First-principles data

Formula	Symmetry	System	Method	Remark	Result
tetragonal ordered Hf₀.₅Zr₀.₅Ag(110)	P4mm, tetragonal	slab thickness = 12.1 Å	WC	-	electronic density of states near the Fermi level (within about 0.2 eV) 0.701 states/eV per atom
orthorhombic RbCs₂I₃	Immm, orthorhombic	-	DFT (PBEsol)	-	average volume per atom 53.4 Å3/atom
monoclinic AuAgS₂	P2₁/c, monoclinic	-	DFT (PBEsol)	-	calculated energy gap between occupied and unoccupied states 0.000 eV; calculated largest eigenvalue gap in the neighborhood of the Fermi level 0.378 eV
PoSe3	Im-3m	(001) surface, 8.8 Å film	SCAN+rVV10	-	workfunction 4.53 eV
trigonal Ga₂MnV₃C₂	P3m1, trigonal	Pb_Ga defect (next to 6 Ga and 6 V), 25% Pb doping	BEEF-vdW	-	electronic density of states near the Fermi level (within about 0.4 eV) 0.702 states/eV per atom; spin polarisation in the vicinity of the Fermi level 3.07 %; total spin magnetic moment of the cell 3.601 Bohr magnetons; largest single-site spin moment (m_max) 1.873 Bohr magnetons
TiO	P-62m	Cr substituting for Ti (3-fold site), 1 in 18	HISS	-	electronic density of states near the Fermi level (within about 0.4 eV) 0.052 states/eV per atom; spin polarisation in the vicinity of the Fermi level 7.99 %; total spin magnetic moment of the cell 2.005 Bohr magnetons
tetragonal Al₄NiPtRu₂(110)	P4/mmm, tetragonal	slab thickness = 8.5 Å	vdW-DF3-opt1	doubtful: it includes the strain energy of another functional's geometry	surface energy σ 2.09 J/m2
triclinic BiTi₄Hf₂Sb	P1̄, triclinic	-	PET-MAD-S 1.6 (machine-learned potential)	-	E_f -0.31 eV per atom